First-principles data

Crystal & Symmetry & System & experiment & Method & Remark & Result \\
\hline
Sc2Pd5Al & Pbam & Co substituting for Pd (next to 2 Al, 7 Pd and 4 Sc), 1 in 20 & - & DFT-LDA & doubtful: it includes the strain energy of another functional's geometry & substitution energy E_sub 0.91 eV \\
CaTlI₃ & - & point defect Pb_Tl in a sheet, on 1 of 6 sublattice sites & - & HSE06 hybrid DFT & - & conduction band minimum below the vacuum level 2.77 eV \\
Mg3CdS4 & P-43m & Te substituting for S, 1 in 16 & - & SOGGA11 & - & substitution energy E_sub 0.78 eV \\
orthorhombic LaGaO₃ & Pnma & point defect Cu_Ga, on 1 of 8 sublattice sites & - & r2SCAN+D4 & - & total magnetic moment per cell 2 μ_B; highest spin magnetic moment among all atomic sites 1.018 μ_B \\
Zr₃Pt₃ZnAl₂ & - & (010)-oriented slab, ~12 Å thick ({10-10} of the parent hexagonal lattice), outermost Pt replaced by Cu & - & HISS+SOC & - & calculated E_gap 0.00 eV \\
(110)-oriented IrRhCoAl₃ surface & P4mm & film 4.2 angstroms in thickness & - & HSEsol & - & calculated E_gap 0.00 eV \\
Sr2Pd3InGe4 & C222 & Al substituting for Ge (site 2 of 3), 1 in 12 & - & r2SCAN meta-GGA & - & substitution energy E_sub -0.42 eV \\
(001)-oriented B1 USb surface & - & film 15.2 angstroms in thickness & - & DFT-LDA & - & density of electronic states g(E) within roughly 0.2 eV on either side of the Fermi level 4.186 states/eV per atom; spin polarization near the Fermi level 85.39 %; highest spin magnetic moment among all atomic sites 2.230 μ_B \\
(110)-oriented Sc₃Ir₂Cu surface & P4/mmm & film 8.9 angstroms in thickness & - & r2SCAN+D3(BJ)+SOC & - & work function Φ 3.91 eV \\
HfO2 & P42/nmc & (101) surface, 5.8 Å film & bulk HfO2 (phase not stated): band gap 5.65 eV (300 K) & r2SCAN+D3(BJ)-ATM & - & calculated E_gap 4.76 eV \\
TlPbBr3 & Cmcm & - & - & RS-DDH & - & calculated largest E_g near the Fermi energy 3.900 eV; calculated highest occupied to lowest unoccupied eigenvalue gap 3.900 eV \\
ZnTe & P6422 & Br substituting for Te, 1 in 12 & undoped ZnTe (F-43m): band gap 2.26 eV (298 K) & HSE06 hybrid DFT & - & calculated largest E_g near the Fermi energy 1.355 eV; calculated highest occupied to lowest unoccupied eigenvalue gap 0.000 eV \\
(112̄0)-oriented HgZn₃STe₃ surface & P3m1 & film 10.6 angstroms in thickness & - & BEEF-vdW & - & conduction band minimum below the vacuum level 4.17 eV \\
SrCu₂SiS₄ & I4̄2m & - & - & DFT (PBEsol) & - & arithmetic mean of the Voigt and Reuss shear moduli 21.72 GPa; Young's modulus (Voigt–Reuss–Hill average) 58.71 GPa; second-order elastic constant C11 118.3 GPa; second-order elastic constant C12 77.89 GPa; second-order elastic constant C13 58.37 GPa \\
Sr3BeN2O & P4/mmm & (110) surface, 10.6 Å film & - & r2SCAN meta-GGA & - & conduction band minimum below the vacuum level 1.60 eV \\
(112̄0)-oriented CoPt₂Ni surface & R3̄m & film 12.0 angstroms in thickness & - & r2SCAN meta-GGA & - & calculated E_gap 0.00 eV \\
Zn₂In₃AlO₈ & R3̄m & point defect Pb_In, on 1 of 6 sublattice sites & - & DD-r2SCANH & - & calculated largest E_g near the Fermi energy 2.013 eV; calculated highest occupied to lowest unoccupied eigenvalue gap 0.000 eV \\
Nb₃Mo₃PtAl & R3 & point defect Pb_Al, on 1 of 4 sublattice sites & - & BEEF-vdW & doubtful: it includes the strain energy of another functional's geometry & substitution energy E_sub 2.08 eV \\
Y₂Ir₄NiGa₃ & C222 & point defect Ge_Ga (4-fold site), on 1 of 9 sublattice sites & - & r2SCAN meta-GGA & - & substitution energy E_sub -0.07 eV \\
WRu3 & I4/mmm & - & - & PBEsol+DMFT & - & largest lasting magnetic moment of any d shell in the paramagnetic regime 0.112 μ_B; largest unscreened (instantaneous) d-shell local moment 1.558 μ_B; mass enhancement m*/m 1.157 \\
(110)-oriented ZnGa₄Al₅ surface & P2/m & film 6.1 angstroms in thickness & - & r2SCAN meta-GGA & - & work function Φ 4.44 eV \\
Mg₂CdZnSe₄ & I4̄2m & - & - & DFT (PBEsol) & without LO-TO splitting & ω_max(Γ) 289 cm-1 \\
SrRhSn & P4/nmm & - & - & DFT (PBEsol) & without LO-TO splitting & ω_max(Γ) 195 cm-1 \\
BaMg2SbBi & P3m1 & P substituting for Sb, 1 in 9 & - & PBEsol+D3(BJ) & doubtful: it includes the strain energy of another functional's geometry & substitution energy E_sub -0.19 eV \\